Q: What does r²SCAN give for the (0001) face of C14 SrMg₂ (half a layer of Mg termination above Sr)?
A: The surface energy σ is 0.69 J/m².

Task: estimate the r2SCAN+rVV10 result for the (-123) face of triclinic Ca(H₂PO₄)₂·H₂O (space group P-1, no. 2) (H termination above H (out of CaH₄O₅), O (out of HPO₂), H₂O (out of CaH₄O₅), O (out of PO₂), PO (out of PO₂), H, CaH₂O₄ (out of CaH₄O₅), HPO (out of HPO₂), HPO₂, CaH₃O₅ (out of CaH₄O₅) and PO₂).
Answer: surface energy σ 0.46 J/m²

Task: estimate the r2SCAN+rVV10 result for the (0001) face of hexagonal TiS₂ (space group P6₃/mmc, no. 194) (S termination above Ti).
Answer: surface energy σ 0.12 J/m²

Q: What does r²SCAN give for the (010) surface of TaNb5 (space group Cmmm) (ending in 2 Nb over TaNb)?
A: The surface energy σ is 2.42 J/m².

Q: What does r²SCAN give for the (010) face of orthorhombic La₂MgZnSe₅ (space group Cmc2₁, no. 36) (Se termination above Mg)?
A: The surface energy σ is 0.44 J/m².

Q: What does r²SCAN give for the (110) face of rock-salt RhH (half a layer of RhH termination above RhH)?
A: The surface energy σ is 1.68 J/m².

Task: estimate the r²SCAN result for the (100) surface of Sr2MgWO6 (space group Fm-3m) (ending in half a plane of Sr2O2 over MgWO4).
Answer: surface energy σ 1.42 J/m²

Task: estimate the r²SCAN result for the (001) surface of SmPdGa (space group Pnma) (ending in Sm over Pd).
Answer: surface energy σ 1.48 J/m²

Q: What does r²SCAN give for the (0001) face of D019 MoRh₃ (space group P6₃/mmc, no. 194) (MoRh₃ termination above MoRh₃)?
A: The surface energy σ is 2.54 J/m².

Task: estimate the r²SCAN result for the (110) face of monoclinic Sr₅Ge₂N₆ (space group C2/c, no. 15) (N termination above Sr, GeN, Sr, N and Sr).
Answer: surface energy σ 0.87 J/m²

Task: estimate the r²SCAN result for the (10-1) face of monoclinic Ag₃F₈ (space group P2₁/c, no. 14) (AgF₃ termination above half a layer of F and Ag).
Answer: surface energy σ 0.24 J/m²

Q: What does r2SCAN+rVV10 give for the (001) face of monoclinic BaIn₂P₂ (space group P2₁/m, no. 11) (Ba termination above In)?
A: The surface energy σ is 0.58 J/m².

Task: estimate the r²SCAN result for the (001) face of orthorhombic MgSe₂O₅ (space group Pbcn, no. 60) (Se termination above O).
Answer: surface energy σ 0.31 J/m²

Task: estimate the r2SCAN+rVV10 result for the (01-12) face of rhombohedral Sb₃Se₄ (space group R-3m, no. 166) (Se termination above Se and Sb).
Answer: surface energy σ 0.29 J/m²

Task: estimate the r²SCAN result for the (10-12) face of hexagonal SmCuSi (space group P6₃/mmc, no. 194) (CuSi termination above 2 Sm).
Answer: surface energy σ 1.29 J/m²

Q: What does r2SCAN+rVV10 give for the (001) face of triclinic BaSbSe₂F (space group P-1, no. 2) (Se termination above Sb₂Se)?
A: The surface energy σ is 0.17 J/m².